DFT results

* hexagonal ordered BCl₁.₅I₁.₅ (P-6, #174): HSE06+D3 computed smallest direct gap 4.076 eV
* cubic Y₆InBiO₂ (Fm-3m, #225), ε_[110] = +1%, uniaxial: HSE density of states within about 0.2 eV of the Fermi level 0.803 states/eV per atom, energy relative to the unstrained cell 0.483 meV/atom, uniaxial stress, positive in tension 0.632 GPa